Computed values

Within r²SCAN, neutral Ag on the Y site (Ag(Y)) in AgGe2Y2 [P4/mbm, #127] (simulation box of 30 atoms) is found to have a mean radial shift ⟨Δr⟩ of the defect's first neighbours (negative if inward) of 0.001 Å and a largest displacement of a host atom of 0.122 Å. A neutral vanadium vacancy (Vac(V)) in V3WZr2 [R-3m, #166] (simulation box of 24 atoms) was studied in r²SCAN, where its mean radial shift ⟨Δr⟩ of the defect's first neighbours (negative if inward) equals 0.011 Å and its largest displacement of a host atom equals 0.072 Å. Neutral Co on the Sc site (Co(Sc)) in AuCo4Sc [F-43m, #216] (simulation box of 24 atoms) was studied in r²SCAN, where its mean radial shift ⟨Δr⟩ of the defect's first neighbours (negative if inward) equals -0.051 Å and its largest displacement of a host atom equals 0.060 Å. A neutral As vacancy (V(As)) (site 2 of 4) in As7GaIn6 [I-4m2, #119] (simulation box of 28 atoms) was studied in r²SCAN, where its mean radial shift ⟨Δr⟩ of the defect's first neighbours (negative if inward) equals -0.128 Å and its largest displacement of a host atom equals 0.754 Å. Within GGA-PBEsol, a neutral Co vacancy (V(Co)) (site 3 of 3) in Co6IrPt [Pmmm, #47] (simulation box of 32 atoms) is found to have a mean radial shift ⟨Δr⟩ of the defect's first neighbours (negative if inward) of -0.030 Å and a largest displacement of a host atom of 0.075 Å. A neutral K vacancy (V(K)) (6-fold site) in K2Se3Sn [P-1, #2] (simulation box of 36 atoms) was studied in HSE, where its mean radial shift ⟨Δr⟩ of the defect's first neighbours (negative if inward) equals 0.016 Å and its largest displacement of a host atom equals 0.754 Å. Within r²SCAN, a neutral S vacancy (V(S)) (site 6 of 8) in ordered Cd0.75Zn0.25S [Pm, #6] (simulation box of 32 atoms) is found to have a mean radial shift ⟨Δr⟩ of the defect's first neighbours (negative if inward) of -0.266 Å and a largest displacement of a host atom of 0.644 Å. Within r²SCAN, a neutral Zn vacancy in Mg4Rh5Zn [P4/mmm] (40-atom cell) is found to have a mean radial shift ⟨Δr⟩ of the defect's first neighbours (negative if inward) of -0.110 Å and a largest displacement of a host atom of 0.130 Å. Within r²SCAN, a neutral Cr vacancy (V(Cr)) in CrMnSi2Y [I-4m2, #119] (simulation box of 25 atoms) is found to have a mean radial shift ⟨Δr⟩ of the defect's first neighbours (negative if inward) of -0.103 Å and a largest displacement of a host atom of 0.103 Å. Within r²SCAN, neutral S on the Pd site (S(Pd)) (site 1 of 2) in Pd2S4Sr [P2_1/m, #11] (simulation box of 28 atoms) is found to have a mean radial shift ⟨Δr⟩ of the defect's first neighbours (negative if inward) of 0.102 Å and a largest displacement of a host atom of 0.144 Å. Neutral Ga on the N site (Ga(N)) (1-fold site) in Ga5N2P2Sb [Cm, #8] (simulation box of 30 atoms) was studied in GGA-PBEsol, where its mean radial shift ⟨Δr⟩ of the defect's first neighbours (negative if inward) equals 0.118 Å and its largest displacement of a host atom equals 1.567 Å. Within r²SCAN, a neutral Ge vacancy (V(Ge)) in GeHfO4 [P4/nbm, #125] (simulation box of 48 atoms) is found to have a mean radial shift ⟨Δr⟩ of the defect's first neighbours (negative if inward) of -0.005 Å and a largest displacement of a host atom of 0.276 Å. A neutral Se vacancy (V(Se)) in ordered CdS0.75Se0.25 [P-4m2, #115] (simulation box of 32 atoms) was studied in r²SCAN, where its mean radial shift ⟨Δr⟩ of the defect's first neighbours (negative if inward) equals -0.333 Å and its largest displacement of a host atom equals 0.779 Å. A neutral vanadium vacancy (Vac(V)) (site 3 of 3) in C3Ga2V5 [R-3m, #166] (simulation box of 40 atoms) was studied in r²SCAN, where its mean radial shift ⟨Δr⟩ of the defect's first neighbours (negative if inward) equals -0.008 Å and its largest displacement of a host atom equals 0.069 Å. A neutral Pd vacancy (V(Pd)) (site 2 of 4) in AuIn2Pd9 [P4/mmm, #123] (simulation box of 24 atoms) was studied in r²SCAN, where its mean radial shift ⟨Δr⟩ of the defect's first neighbours (negative if inward) equals -0.030 Å and its largest displacement of a host atom equals 0.049 Å. Within r²SCAN, neutral Pd on the Te site (Pd(Te)) in Pd7Te [Fm-3m, #225] (simulation box of 32 atoms) is found to have a mean radial shift ⟨Δr⟩ of the defect's first neighbours (negative if inward) of -0.012 Å and a largest displacement of a host atom of 0.012 Å. Within HSE, a neutral S-on-Au antisite in NaAuS2O8 [P21/c] (48-atom cell) is found to have a mean radial shift ⟨Δr⟩ of the defect's first neighbours (negative if inward) of 0.001 Å and a largest displacement of a host atom of 0.440 Å. Neutral Rh on the vanadium site (Rh(V)) in Rh7V [Fm-3m, #225] (simulation box of 32 atoms) was studied in r²SCAN, where its mean radial shift ⟨Δr⟩ of the defect's first neighbours (negative if inward) equals 0.031 Å and its largest displacement of a host atom equals 0.031 Å. A neutral Cr vacancy (6-fold site) in Cr3GaC2 [P63/mmc] (48-atom cell) was studied in r²SCAN, where its mean radial shift ⟨Δr⟩ of the defect's first neighbours (negative if inward) equals 0.056 Å and its largest displacement of a host atom equals 0.076 Å. Within GGA-PBEsol, a neutral Ni vacancy (V(Ni)) in cubic F3NiRb (simulation box of 30 atoms) is found to have a mean radial shift ⟨Δr⟩ of the defect's first neighbours (negative if inward) of 0.234 Å and a largest displacement of a host atom of 0.238 Å. Within HSE, a neutral S vacancy (V(S)) (site 1 of 2) in ordered ZnS0.75Te0.25 [Amm2, #38] (simulation box of 32 atoms) is found to have a mean radial shift ⟨Δr⟩ of the defect's first neighbours (negative if inward) of -0.126 Å and a largest displacement of a host atom of 0.735 Å. A neutral In vacancy (site 2 of 3) in In3Ga5TeSe7 [P3m1] (48-atom cell) was studied in r2SCAN+D3(BJ), where its mean radial shift ⟨Δr⟩ of the defect's first neighbours (negative if inward) equals -0.385 Å and its largest displacement of a host atom equals 1.746 Å. Neutral P on the Ga site (P(Ga)) (next to 3 As and 1 P) in Al5As6Ga2P [Cm, #8] (simulation box of 28 atoms) was studied in HSE, where its mean radial shift ⟨Δr⟩ of the defect's first neighbours (negative if inward) equals 0.050 Å and its largest displacement of a host atom equals 0.126 Å. Within r²SCAN, neutral Cd on the Mg site (Cd(Mg)) (4-fold site) in ordered Mg1.5Cd0.5SnO4 [Imm2, #44] (simulation box of 28 atoms) is found to have a mean radial shift ⟨Δr⟩ of the defect's first neighbours (negative if inward) of 0.120 Å and a largest displacement of a host atom of 0.130 Å. Within HSE, neutral Zn on the Cd site (Zn(Cd)) (site 1 of 3) in Cd6S7Zn [I-4m2, #119] (simulation box of 28 atoms) is found to have a mean radial shift ⟨Δr⟩ of the defect's first neighbours (negative if inward) of -0.157 Å and a largest displacement of a host atom of 0.163 Å. A neutral As vacancy (V(As)) (site 2 of 2) in As2B5P2Sb [R3m, #160] (simulation box of 30 atoms) was studied in r²SCAN, where its mean radial shift ⟨Δr⟩ of the defect's first neighbours (negative if inward) equals 0.147 Å and its largest displacement of a host atom equals 0.156 Å. Within r²SCAN, a neutral Cd vacancy (V(Cd)) in Br6CdK4 [R-3c, #167] (simulation box of 44 atoms) is found to have a mean radial shift ⟨Δr⟩ of the defect's first neighbours (negative if inward) of 0.236 Å and a largest displacement of a host atom of 0.297 Å. Within HSE, a neutral S vacancy (V(S)) in ordered ZnS0.4Se0.2Te0.4 [I-4m2, #119] (simulation box of 30 atoms) is found to have a mean radial shift ⟨Δr⟩ of the defect's first neighbours (negative if inward) of 0.060 Å and a largest displacement of a host atom of 0.787 Å. Within r²SCAN, a neutral Ge vacancy (V(Ge)) in Ge2Ni3SiTi3 [P-62m, #189] (simulation box of 27 atoms) is found to have a mean radial shift ⟨Δr⟩ of the defect's first neighbours (negative if inward) of -0.116 Å and a largest displacement of a host atom of 0.221 Å. Neutral Rh on the Ge site (Rh(Ge)) in GeMn2Rh3 [P-3m1, #164] (simulation box of 36 atoms) was studied in GGA-PBEsol, where its mean radial shift ⟨Δr⟩ of the defect's first neighbours (negative if inward) equals 0.103 Å and its largest displacement of a host atom equals 0.110 Å. A neutral Mg vacancy (V(Mg)) in AuBaMgZn [R3m, #160] (simulation box of 32 atoms) was studied in r²SCAN, where its mean radial shift ⟨Δr⟩ of the defect's first neighbours (negative if inward) equals -0.156 Å and its largest displacement of a host atom equals 0.325 Å. Within r²SCAN, neutral Cu on the Al site (Cu(Al)) in AlCu3La2 [P6_3/mmc, #194] (simulation box of 36 atoms) is found to have a mean radial shift ⟨Δr⟩ of the defect's first neighbours (negative if inward) of -0.024 Å and a largest displacement of a host atom of 0.040 Å.